Computed values

PBEsol run on La4Pb3 (space group I-43d, no. 220), DFT-r2SCAN optimised crystal structure (remark: its Fermi surface is small, so slight doping could change this greatly; it has a gap, or nearly one, in some functional, so may be no metal) finished: ballistic conductance per area (across the (001) plane) = 0.0180 ×10¹⁵ S/m², ballistic conductance per area (across the (110) plane) = 0.0164 ×10¹⁵ S/m², ballistic conductance per area (across the (111) plane) = 0.0169 ×10¹⁵ S/m²
HSE06 run on diamond-cubic Ge (space group Fd-3m, no. 227), Cu_Ge, ground-state structure at each charge state q (remark: the spin is unsure) finished: transition level above the valence band top at a hydrostatic volume change of -1.5% (0/-1) = 0.135 eV, transition level above the valence band top at a hydrostatic volume change of +1.5% (0/-1) = 0.150 eV, transition level above the valence band top at -1% strain under uniaxial stress along [110] in the most favourable orientation (0/-1) = 0.013 eV, transition level above the valence band top at +1% strain under uniaxial stress along [110] in the most favourable orientation (0/-1) = 0.046 eV
harmonic transition-state theory on RPBE//rev-vdW-DF2 run on reaction Ru(C6H6)(chd)* + O* → Ru(C6H6)* + cyclo[CH(O)CH2CH2CHCHCH]* on Ru(0001) precovered with 7.5 O per nm², 1.59 nm² cell, chd: 1,3-cyclohexadiene (remark: only an estimate, as no saddle converged; may be too fast, as any rise to the separated fragments isn't counted) finished: log10 of the forward rate constant in s⁻¹ (200 °C, per site at unit coverages) = -42.9, log10 of the forward rate constant in s⁻¹ (300 °C, per site at unit coverages) = -33.3, log10 of the forward rate constant in s⁻¹ (400 °C, per site at unit coverages) = -26.5
r2SCAN ΔSCF on r2SCAN+rVV10 geometries run on α-cristobalite SiO2(101) surface with 2.4 OSi(CH3)3 and 2.4 OH groups per nm², Cl atom (bonded to B; one of 3 alike) of intact adsorbed BCl3, θ = 0.61 nm⁻² (remark: not checked against measurements; one of several forms of this termination; at best metastable, as a reacted form is lower) finished: core-level Cl 2p3/2 binding-energy shift (relative to Cl bonded to B in gaseous BCl3) = -2.59 eV, initial-state part of the Cl 2p3/2 shift (relative to Cl bonded to B in gaseous BCl3) = -1.52 eV, final-state (screening) part of the Cl 2p3/2 shift (relative to Cl bonded to B in gaseous BCl3) = -1.07 eV
PBEsol run on polar orthorhombic (Pca21) Hf0.5Zr0.5O2 with Ge on 6.25% of the cation sites, (001) film at -2% biaxial strain, one quasi-random Hf15Zr15Ge2O64 cell, single domain, axis 1 the long one and 3 along the polarization as counted from fluorite (remark: not checked against measurements) finished: piezoelectric constant d33,f of a clamped film (along its normal) = -2.64 pm/V
HSE06 on r2SCAN geometries run on amorphous Ga2O3, Ga atom (bonded to 4 O; 3.82 Å from the defect) at an O vacancy holding two H (charge 0; as two H on metals; the missing O was bonded to 3 Ga; nearest metals Ga at 1.8 Å, Ga at 1.8 Å, Ga at 2.5 Å, Ga at 3.1 Å and Ga at 3.5 Å) (remark: such values missed their lab check; a learned potential made the glass) finished: quadrupole coupling C_Q of ⁷¹Ga = -17.7 MHz
r2SCAN run on B2 PdBe (space group Pm-3m, no. 221) (remark: not checked against measurements; the lattice has imaginary phonons at 295 K in one or more functionals) finished: ballistic conductance per area (across the (001) plane) = 0.932 ×10¹⁵ S/m², ballistic conductance per area (across the (110) plane) = 0.925 ×10¹⁵ S/m², ballistic conductance per area (across the (111) plane) = 0.961 ×10¹⁵ S/m², ballistic conductance per area (mean over all planes) = 0.941 ×10¹⁵ S/m²
r2SCAN run on CoSi (space group P213, no. 198), suspended 0.98 nm diameter [111]-oriented nanowire, 54 atoms/cell, cell formula Co27Si27 finished: share of the bulk's bonds lost in the ideal cut (bonds of up to 2.75 Å) = 25 %, share of undercoordinated atoms in the ideal cut = 72 %
r2SCAN+rVV10 run on one adsorbed manganese atom at a step with a triangular microfacet (B type) on the (111) surface of copper (remark: this method missed its lab check on metal adatoms) finished: adsorption energy at the step's foot, from the free atom (negative if bound) = -3.407 eV
PBEsol run on LuAu3Al7 (space group R-3c, no. 167), DFT-r2SCAN optimised crystal structure finished: mean Fermi velocity = 6.84 ×10⁵ m/s
r2SCAN with a full core hole run on amorphous InGaZnO4 (a-InGaZnO4), O atom (neighbours Zn at 2.09 Å (which has 3 O), In at 2.10 Å (6 O), In at 2.25 Å (5 O), In at 2.33 Å (6 O); 2.57 Å from the defect) at an O vacancy (charge 0; the missing O was bonded to 1 In, 1 Ga and 2 Zn; nearest metals Zn at 1.5 Å, Ga at 2.0 Å, Zn at 2.3 Å, In at 2.9 Å and Ga at 3.3 Å) (remark: such values missed their lab check; a learned potential made the glass) finished: shift of the onset of the O K-edge absorption (relative to the same atom without the defect) = 0.09 eV, shift of the centroid of the O K-edge absorption (relative to the same atom without the defect) = -0.29 eV
harmonic transition-state theory on optB88-vdW//rev-vdW-DF2 run on the reaction AlH(N(CH3)3)* → Al(N(CH3)3)* + H* on Pt(111) (remark: the same calculation in rev-vdW-DF2 missed its lab check on barriers; a pose with a barely broken bond is lower; the saddle is mainly another motion than the bond's breaking) finished: log10 of the forward rate constant in s⁻¹ (200 °C) = 12.3, log10 of the forward rate constant in s⁻¹ (300 °C) = 12.3, log10 of the forward rate constant in s⁻¹ (400 °C) = 12.4
scalar-relativistic PBE0 run on isolated system of one neutral antimony atom and one neutral rhenium atom, for the lowest-energy unrestricted determinant found (remark: unlike r2SCAN's) finished: net number of unpaired spins (0.45 Å apart) = 2, net number of unpaired spins (1.8 Å apart) = 2, net number of unpaired spins (2.4 Å apart) = 2
rev-vdW-DF2//r2SCAN+rVV10 run on otherwise clean silicon (001)-2×1 surface with one phosphorus atom just beneath the site, reaction GeH3* → GeH2* + H* (decomposition of an adsorbed fragment; the group's H moves to a surface Si atom that is three or more bonds from its site, and its Ge atom bonds to a surface Si atom that is two bonds from its site) at the two atoms of one dimer (Si-GeH3 and Si-H), cell cross-section 2.36 nm² parallel to the surface (remark: r2SCAN+rVV10 missed its lab check on barriers; a bare dimer is flat rather than buckled in some state; its electronic state is in doubt) finished: activation barrier = 0.74 eV, reverse barrier = 1.62 eV
r2SCAN+rVV10//rev-vdW-DF2 run on step in which adsorbed AlH(CH3)2 and adsorbed ScBr3 react to give adsorbed AlH(CH3)2Br and adsorbed ScBr2 on Al/Sc-terminated Al3Sc(111) (remark: the same calculation in rev-vdW-DF2 missed its lab check; the saddle is only one stage's, and another may be higher; DFT didn't follow the whole path; the top lies below the separated reactants or products) finished: activation barrier from the separately adsorbed reactants = 0.79 eV
RPBE//r2SCAN+rVV10 run on Si(100)-(2×1) passivated with one Cl per dimer atom (two per dimer), etch step (*Si)2GeCl2 + HCl(g) → (*Si)GeCl3 + *SiH (HCl breaking the Ge-Si back bond; once the site has reacted with 1 Cl2; Ge in place of the reacting Si atom), simulation cell with a 1.18 nm² cross-section parallel to the surface (remark: not checked against measurements; includes the strain of a crowded layer) finished: adsorption energy before reaction (negative if bound) = -0.14 eV, reaction energy (from the separated reactants to the product) = 0.04 eV
r2SCAN run on In-Ga-O in the amorphous phase (In:Ga at. ratio 1:1), Ga atom (bonded to 4 O; 3.14 Å from the defect) at an O vacancy (charge 0; the missing O was bonded to 2 In and 1 Ga; nearest metals Ga at 1.5 Å, In at 1.7 Å, In at 2.7 Å, Ga at 3.1 Å and Ga at 3.2 Å) (remark: such values missed their lab check; a learned potential made the glass) finished: quadrupole coupling C_Q of ⁷¹Ga = 11.3 MHz, field-gradient asymmetry η = 0.52
PBEsol (partly with r2SCAN force constants) + T-matrix and Boltzmann transport run on C (space group Fd-3m, no. 227), F_C, defect charge +2, spin moment 1 μ_B, phonon-electron scattering not included (remark: the same calculation in r2SCAN missed its lab check on dopants that give free carriers; leaves out scattering by the defect's spin or reorientation; from a small supercell, whose images affect the defect strongly; rough, as a distortion around the defect is nearly unstable; rough, as it relaxed to another structure than r2SCAN's; that move may be an artifact of one k-point) finished: threshold defect concentration (lowering the lattice thermal conductivity at 300 K by 10%) = 2.1e+18 cm⁻³, threshold defect concentration (lowering the lattice thermal conductivity at 300 K by 50%) = 2.7e+19 cm⁻³
PBE0-D3(BJ)//ωB97X-D3(BJ) run on gaseous ReO(NH2)⁻, doublet, anion of: amidooxorhenium (remark: a ground state's spin is unsure) finished: electronic energy of the quartet relative to the doublet = 0.17 eV
DD-RSH-CAM run on YAG (Y3Al5O12) (space group Ia-3d, no. 230), W_Y finished: emission width at 300 K (electron capture at charge +2) = 0.80 eV
B2GP-PLYP-D3(BJ)//ωB97X-D3(BJ) run on gas-phase ion-pair formation e⁻ + (SiMeCl2)2 → SiMeCl2⁺ + SiMeCl2⁻ + e⁻, parent molecule: 1,1,2,2-tetrachloro-1,2-dimethyldisilane (remark: not checked against measurements) finished: thermochemical threshold energy at 0 K = 8.48 eV
HSE06 on r2SCAN+rVV10 geometries run on zinc blende Zn0.67Mg0.33O doped with Y on 8.33% of cation sites, charge-compensated by cation vacancies on 4.17% of cation sites, stress-free, Zn26Mg16Y4O48 SQS supercell, one configuration (remark: this method missed its lab check) finished: theoretical band gap (counting any defect levels) = 3.07 eV
ωB97M-V//r2SCAN+rVV10 run on a-Si3N4 with 4.3 NH2/nm² and 4.3 NH/nm², reaction N-H* + Si2H6 → N-SiH3* + SiH4, cell footprint 1.16 nm² (remark: not checked against measurements; its edge-sharing tetrahedra may be unusually reactive; one patch of a glass that a learned potential made; the slab has a lower form) finished: reaction energy (from the separated reactants to the adsorbed products) = -1.12 eV, reaction energy (from the separated reactants to the separated products) = -0.85 eV, desorption energy of the gaseous product = 0.27 eV
RPBE//rev-vdW-DF2 run on *HCO → *CH + *O on CHC*-precovered Rh(111), 4.0 CHC* nm⁻², 1.01 nm² of surface per periodic cell (remark: the surface itself rearranges; counts from the reactant's rearranged layer) finished: reverse activation barrier from the separately adsorbed products = 1.91 eV, energy of the transition state less that on the clean surface, both relative to the gas = 0.48 eV
r2SCAN+rVV10 run on SiOCN (amorphous, 11 at% H, model formula Si40O40N18C10H14), reaction Si-N + HF → Si-F + H-N of one molecule with one Si-N bond, at one 1.73 Å bond picked for a low transition state, with the attacked Si bonded to 3 O and 1 N, and the leaving N to 1 H and 2 Si at angles of 116° and 116° to the bond, before the molecule comes (remark: the glass is a bond-switching model) finished: Bader charge of the attacked Si = 3.23 e, Bader charge of the leaving N = -2.00 e
CCSD(T)//ωB97X-D3(BJ) run on gaseous WS2, name: tungsten disulfide (remark: not checked against measurements) finished: anion vertical detachment energy = 2.93 eV
scalar-relativistic MP2 run on isolated system of one neutral carbon atom and one neutral iron atom, head-on impact, CM-frame energies, lowest electronic state obtained (remark: not checked against measurements; far from CCSD(T), as second order isn't enough) finished: distance of closest approach (at 1 eV) = 1.137 Å, distance of closest approach (at 3 eV) = 1.098 Å, distance of closest approach (at 10 eV) = 1.003 Å, distance of closest approach (at 30 eV) = 0.865 Å
HSE06-D3(BJ)//r2SCAN+rVV10 run on amorphous HfO2 surface bearing 6.7 OH groups per nm², isopropoxodimethylaluminium adsorbed, cell footprint 1.19 nm² (remark: not checked against measurements; includes a rearrangement of the surface; one patch of a glass that a learned potential made) finished: molecular adsorption energy (negative if bound) = -2.84 eV
B2GP-PLYP-D3(BJ)//ωB97X-D3(BJ) run on the gas-phase ion-pair formation e⁻ + SnClBr → SnBr⁺ + Cl⁻ + e⁻ (remark: not checked against measurements) finished: thermochemical threshold energy at 0 K = 7.41 eV
PBEsol run on single Hf vacancy at the mixed Hf/Si-terminated HfSi(110) surface (FeB type), ideal bulk termination (remark: the same calculation in r2SCAN missed its lab check on pure metals' adatoms; a lower path may exist; another, rearranged cut of this plane is lower; this ideal face wouldn't be stable in equilibrium) finished: migration barrier (across [001]) = 4.39 eV
r2SCAN run on Al substituting for Ni at the coincidence interface of NiAl(110) with Ta-terminated WC-type TaN(0001), minimum-energy site, 1 antisite/1.51 nm², supercell matching 13:20 surface cells, rotation θ = 16.1°, ε(TaN) = 1.5%, -0.6% (remark: an idealized interface, with no sites tried inside the TaN) finished: shortest Al-Ni distance from the antisite atom = 2.43 Å, shortest Al-Al distance from the antisite atom = 2.58 Å, shortest Al-Ta distance from the antisite atom = 2.65 Å, Voronoi volume of the Al antisite atom = 13.8 Å³
r2SCAN+rVV10//rev-vdW-DF2 run on CH3C adsorbed on the Si-terminated C54 TiSi2(111) surface (remark: the same calculation in rev-vdW-DF2 missed its lab check) finished: formation energy (against CH4(g) and H2(g)) = 2.11 eV